- RbRhBi3 (P21/m, No. 11): r2SCAN+rVV10 magnetization M 0.00 μB per atom
- Zr4N (P2/m): r²SCAN magnetization M 0.00 μB per atom
- LaCu3Se3 (P-31m): HSE06 magnetization M 0.00 μB per atom
- Ba2Bi3 (Immm): r²SCAN magnetization M 0.00 μB per atom
- ordered CsTe0.5Se1.5 (P21/c, No. 14): r2SCAN+rVV10 magnetization M 0.00 μB per atom
- 1T-titanium diselenide: vdW-DF3-opt2 magnetization M 0.00 μB per atom
- Sc5NbRu6 (Immm, No. 71): r²SCAN magnetization M 0.00 μB per atom
- zincochromite (zinc chromite): r2SCAN+U magnetization M 0.00 μB per atom
- orthorhombic Gd2TiO5: r²SCAN (remark: the magnetic order is undecided) magnetization M 0.00 μB per atom
- K2BeO2 (P21/c): r²SCAN magnetization M 0.00 μB per atom
- ferric vanadate-II: r2SCAN+U magnetization M 0.00 μB per atom
- Ti4FeZn (P4/mmm, No. 123): r²SCAN magnetization M 0.00 μB per atom
- Mg2Al2Se5 (P-3m1): r2SCAN+rVV10 magnetization M 0.00 μB per atom
- ordered CaTe0.8Se0.2 (I-4m2, No. 119): HSEsol magnetization M 0.00 μB per atom
- LaPd4Sn12 (Im-3, No. 204): PBEsol magnetization M 0.00 μB per atom
- RaSnO3 (R-3m): r²SCAN magnetization M 0.00 μB per atom
- Zr8N5 (R-3m): r²SCAN magnetization M 0.00 μB per atom
- TiMoNi6 (Pmm2, No. 25): r²SCAN magnetization M 0.00 μB per atom
- Zn3In2F8 (R-3m): r²SCAN magnetization M 0.00 μB per atom
- Au3AsTe4 (Pmn21, No. 31): r2SCAN+rVV10 magnetization M 0.00 μB per atom
- nickeline (nickel arsenide): r²SCAN magnetization M 0.00 μB per atom
- NiAuF6 (P-1): r²SCAN magnetization M 0.12 μB per atom
- Ru3GaGe2 (P4/mmm, No. 123): r²SCAN magnetization M 0.00 μB per atom
- Co5Ga (C2/m): r²SCAN magnetization M 1.42 μB per atom
- SrCu2Sn2 (C2/m, No. 12): r2SCAN+rVV10 magnetization M 0.00 μB per atom
- Zr5N2 (C2/m, No. 12): r²SCAN magnetization M 0.00 μB per atom
- Ni4Cu3Si (I4/mmm, No. 139): r²SCAN magnetization M 0.00 μB per atom
- PrIrIn2 (Cmcm, No. 63): r²SCAN (remark: 4f moments left out) magnetization M 0.00 μB per atom
- CdGaSbTe (R3m, No. 160): r²SCAN magnetization M 0.00 μB per atom
- Sc3TaN4 (Cmmm, No. 65): r²SCAN magnetization M 0.00 μB per atom
- Ta6C3N (R3): r²SCAN magnetization M 0.00 μB per atom
- MnPd2Cu5 (Pbam, No. 55): OFR2 magnetization M 0.00 μB per atom